DFT results

According to r2SCAN meta-GGA, interstitial O in diamond-cubic Ge (Fd-3m) (in its lowest form at each charge) has a minimum principal component of the elastic dipole tensor for q = 0 (positive = expansive) of 2.5 eV, an intermediate principal elastic dipole component, charge 0 (sign convention: positive = expansive) of 2.6 eV and an elastic dipole tensor, max. principal value (q = 0, > 0 for expansion) of 13.5 eV.

At the HSE06 hybrid DFT level, a substitutional carbon atom paired with a substitutional aluminum atom (CSi–AlSi) in Si (lowest-energy structure taken separately for each charge) shows a lowest principal value of the elastic dipole tensor for q = -1, E_F = E_VBM (positive = expansive) of -13.0 eV, a middle of the three eigenvalues of the elastic dipole P, charge state q = -1, Fermi level pinned at the VBM, P > 0 for expansion of -13.0 eV and a most positive principal value of the elastic dipole tensor for charge state -1, Fermi level pinned at the VBM (positive for an expansive defect) of -11.8 eV.

According to DD-r²SCAN, a tin-for-arsenic substitution (SnAs) in As1 Ga1 (lowest-energy structure taken separately for each charge) has a minimum principal component of the elastic dipole tensor for q = 0 (positive = expansive) of 1.9 eV, an intermediate principal elastic dipole component, charge 0 (sign convention: positive = expansive) of 7.9 eV and an elastic dipole tensor, max. principal value (q = 0, > 0 for expansion) of 7.9 eV.

According to r2SCAN meta-GGA, a selenium-for-oxygen substitution (SeO) in monoclinic HfO2 (P21/c, No. 14) (lowest-energy structure taken separately for each charge) (remark: not checked against measurements) has a minimum principal component of the elastic dipole tensor for q = 0 (positive = expansive) of -1.0 eV, an intermediate principal elastic dipole component, charge 0 (sign convention: positive = expansive) of 11.2 eV and an elastic dipole tensor, max. principal value (q = 0, > 0 for expansion) of 28.7 eV.

At the r2SCAN meta-GGA level, a missing oxygen atom (VO) in β-Ga2O3 (C2/m, No. 12) (lowest-energy structure taken separately for each charge) (remark: not checked against measurements) shows a lowest principal value of the elastic dipole tensor for q = +2, E_F = E_VBM (positive = expansive) of 2.8 eV, a middle of the three eigenvalues of the elastic dipole P, charge state q = +2, Fermi level pinned at the VBM, P > 0 for expansion of 5.3 eV and a most positive principal value of the elastic dipole tensor for charge state +2, Fermi level pinned at the VBM (positive for an expansive defect) of 9.5 eV.

At the DD-r²SCAN level, an arsenic–aluminum divacancy (VAs–VAl) in Al1 As1 (lowest-energy structure taken separately for each charge) (remark: not checked against measurements) shows a lowest principal value of the elastic dipole tensor for q = +1, E_F = E_VBM (positive = expansive) of -0.9 eV, a middle of the three eigenvalues of the elastic dipole P, charge state q = +1, Fermi level pinned at the VBM, P > 0 for expansion of 0.9 eV and a most positive principal value of the elastic dipole tensor for charge state +1, Fermi level pinned at the VBM (positive for an expansive defect) of 4.8 eV.

At the r2SCAN meta-GGA level, a copper-for-yttrium substitution (CuY) in cubic Y2O3 (Ia-3, No. 206) (lowest-energy structure taken separately for each charge) (remark: the supercell may bias an open shell's anisotropy; not checked against measurements) shows a lowest principal value of the elastic dipole tensor for q = -1, E_F = E_VBM (positive = expansive) of -7.9 eV, a middle of the three eigenvalues of the elastic dipole P, charge state q = -1, Fermi level pinned at the VBM, P > 0 for expansion of -1.9 eV and a most positive principal value of the elastic dipole tensor for charge state -1, Fermi level pinned at the VBM (positive for an expansive defect) of 1.2 eV.

At the HSE06 hybrid DFT level, Au on Al's site in alpha-Al2O3 (R-3c) (in its lowest form at each charge) (remark: the supercell may bias an open shell's anisotropy; not checked against measurements) shows a lowest principal value of the elastic dipole tensor for q = -1, E_F = E_VBM (positive = expansive) of 13.3 eV, a middle of the three eigenvalues of the elastic dipole P, charge state q = -1, Fermi level pinned at the VBM, P > 0 for expansion of 23.8 eV and a most positive principal value of the elastic dipole tensor for charge state -1, Fermi level pinned at the VBM (positive for an expansive defect) of 29.4 eV.

At the DD-r²SCAN level, C on O's site next to N on O's site in HfZrO4 (Pc) (an ordered alloy, in its lowest form at each charge) (remark: not checked against measurements) shows a lowest principal value of the elastic dipole tensor for q = +1, E_F = E_VBM (positive = expansive) of -6.9 eV, a middle of the three eigenvalues of the elastic dipole P, charge state q = +1, Fermi level pinned at the VBM, P > 0 for expansion of 10.9 eV and a most positive principal value of the elastic dipole tensor for charge state +1, Fermi level pinned at the VBM (positive for an expansive defect) of 19.9 eV.

According to DFT (PBEsol), a gallium-for-silicon substitution (GaSi) in MnP-type NiSi (Pnma, No. 62) (remark: not checked against measurements) has a lowest eigenvalue of the elastic dipole tensor (positive for lattice expansion) of 1.9 eV, an intermediate eigenvalue of the elastic dipole tensor (positive for lattice expansion) of 2.2 eV and a largest eigenvalue of the defect force-dipole tensor (positive when the defect expands the lattice) of 3.1 eV.

At the r2SCAN meta-GGA level, a ruthenium interstitial defect (Ru_i) in hexagonal La2O3 (P-3m1, No. 164) (minimum-energy geometry along the jump path) (remark: the supercell may bias an open shell's anisotropy; not checked against measurements) shows a lowest principal value of the elastic dipole tensor for q = +1, E_F = E_VBM (positive = expansive) of -1.2 eV, a middle of the three eigenvalues of the elastic dipole P, charge state q = +1, Fermi level pinned at the VBM, P > 0 for expansion of 5.4 eV and a most positive principal value of the elastic dipole tensor for charge state +1, Fermi level pinned at the VBM (positive for an expansive defect) of 12.5 eV.

According to RPBE, a phosphorus-for-silicon substitution (PSi) in C54 TiSi2 (remark: not checked against measurements) has a lowest eigenvalue of the elastic dipole tensor (positive for lattice expansion) of -2.8 eV, an intermediate eigenvalue of the elastic dipole tensor (positive for lattice expansion) of -1.0 eV and a largest eigenvalue of the defect force-dipole tensor (positive when the defect expands the lattice) of -0.7 eV.

According to HSE06 hybrid DFT, a gallium-for-silicon substitution (GaSi) in 4H-SiC (P63mc, No. 186) (lowest-energy structure taken separately for each charge) (remark: not checked against measurements) has a minimum principal component of the elastic dipole tensor for q = 0 (positive = expansive) of 1.4 eV, an intermediate principal elastic dipole component, charge 0 (sign convention: positive = expansive) of 8.7 eV and an elastic dipole tensor, max. principal value (q = 0, > 0 for expansion) of 9.0 eV.

At the DD-r²SCAN level, Cl on O's site in monoclinic ZrO2 (P21/c) (in its lowest form at each charge) (remark: not checked against measurements) shows a lowest principal value of the elastic dipole tensor for q = +1, E_F = E_VBM (positive = expansive) of -4.2 eV, a middle of the three eigenvalues of the elastic dipole P, charge state q = +1, Fermi level pinned at the VBM, P > 0 for expansion of 4.3 eV and a most positive principal value of the elastic dipole tensor for charge state +1, Fermi level pinned at the VBM (positive for an expansive defect) of 22.0 eV.

At the r2SCAN meta-GGA level, a lithium-for-cobalt substitution (LiCo) in B20 CoSi (remark: not checked against measurements) shows a lowest eigenvalue of the elastic dipole tensor (positive for lattice expansion) of 2.5 eV, an intermediate eigenvalue of the elastic dipole tensor (positive for lattice expansion) of 2.5 eV and a largest eigenvalue of the defect force-dipole tensor (positive when the defect expands the lattice) of 5.2 eV.

At the HSE06 hybrid DFT level, F on O's site next to N on O's site in bixbyite In2O3 (Ia-3) (in its lowest form at each charge) (remark: not checked against measurements) shows a minimum principal component of the elastic dipole tensor for q = 0 (positive = expansive) of 3.4 eV, an intermediate principal elastic dipole component, charge 0 (sign convention: positive = expansive) of 4.5 eV and an elastic dipole tensor, max. principal value (q = 0, > 0 for expansion) of 5.5 eV.